Simulation summary

PBEsol predicts that Al1 La1 O3 (space group Imma, orthorhombic) ([001] axis strained uniaxially by +1%) has a strain-induced change in total energy of 0.984 meV atom⁻¹ and a uniaxial stress σ (positive in tension) of 3.152 GPa.

PBEsol predicts that Hf1 O6 Pb2 Zr1 (space group P4mm, tetragonal) (+1.6% biaxial strain parallel to (110), zero out-of-plane strain) has a strain-induced change in total energy of 6.628 meV atom⁻¹ and an average in-plane normal stress (+ tensile, − compressive) of 4.776 GPa.

PBE predicts that ordered Sn0.0625Ge0.0625Si0.875 (space group P-42m, tetragonal) ((001) biaxial strain, ε = +1.6%) has a strain-induced change in total energy of 4.976 meV atom⁻¹ and an average in-plane normal stress (+ tensile, − compressive) of 2.317 GPa.

Stillinger-Weber (force field) predicts that ordered Cd0.5Zn0.5S (space group Cm, monoclinic) ([001] axis strained uniaxially by +1%) has a strain-induced change in total energy of 0.617 meV atom⁻¹ and a uniaxial stress σ (positive in tension) of 0.861 GPa.

PET-OMat-S (machine-learned potential) predicts that Al3 Co1 (space group P4/mmm, tetragonal) ((001) biaxial strain, ε = +2.4%) has a strain-induced change in total energy of 12.31 meV atom⁻¹ and an average in-plane normal stress (+ tensile, − compressive) of 4.368 GPa.

PBE predicts that ordered Si0.5Sn0.5 (space group C2/c, monoclinic) ((001) biaxial strain, ε = -1%) has a strain-induced change in total energy of 1.732 meV atom⁻¹ and an average in-plane normal stress (+ tensile, − compressive) of -1.020 GPa.

SCAN predicts that wurtzite BeTe ([11-20] axis strained uniaxially by +0.75%) has a strain-induced change in total energy of 0.420 meV atom⁻¹ and a uniaxial stress σ (positive in tension) of 0.812 GPa.

PBEsol predicts that wolframite-type ScNbO4 ((001) biaxial strain, ε = +2%) has a strain-induced change in total energy of 7.581 meV atom⁻¹ and an average in-plane normal stress (+ tensile, − compressive) of 5.409 GPa.

PBEsol gives Y2Sc5GaN8 (space group P4/mmm) (+2% biaxial strain in the (001) plane, other dimensions held) a strain-induced change in total energy of 12.61 meV atom⁻¹ and an average in-plane normal stress (+ tensile, − compressive) of 8.071 GPa.

MEAM (force field) gives Co5 Pd3 (space group P-6m2, hexagonal) (uniaxial ε_[0001] = +1%, ε⊥ = 0) a strain-induced change in total energy of 1.265 meV atom⁻¹ and a uniaxial stress σ (positive in tension) of 3.168 GPa.

GFN1-xTB (tight binding) gives ordered Sn0.25Ge0.375Si0.375 (space group Cm, monoclinic) ([100] axis strained uniaxially by -1.2%) a strain-induced change in total energy of 1.129 meV atom⁻¹ and a uniaxial stress σ (positive in tension) of -1.160 GPa.

MEAM (force field) predicts that w-AlN ([11-20] axis strained uniaxially by +2%) has a strain-induced change in total energy of 1.690 meV atom⁻¹ and a uniaxial stress σ (positive in tension) of 2.070 GPa.

PBEsol gives Bi1 O3 Sc1 (space group R3c, rhombohedral) ((0001) biaxial strain, ε = -1%) a strain-induced change in total energy of 2.420 meV atom⁻¹ and an average in-plane normal stress (+ tensile, − compressive) of -2.908 GPa.

PET-OMat-S (machine-learned potential) predicts that Mo1 Sb2 (space group Pnnm, orthorhombic) ((001) biaxial strain, ε = -0.8%) has a strain-induced change in total energy of 1.467 meV atom⁻¹ and an average in-plane normal stress (+ tensile, − compressive) of -1.169 GPa.

optB86b-vdW predicts that a sheet of HfZrS2Se2 (-2% biaxial strain in its plane) has a strain-induced change in total energy of 9.432 meV atom⁻¹ and a mean in-plane 2D stress (positive = tensile) of -1.942 N/m.

PBE gives antifluorite Na2S (space group Fm-3m) (+1% biaxial strain in the (001) plane, other dimensions held) a strain-induced change in total energy of 0.474 meV atom⁻¹ and an average in-plane normal stress (+ tensile, − compressive) of 0.676 GPa.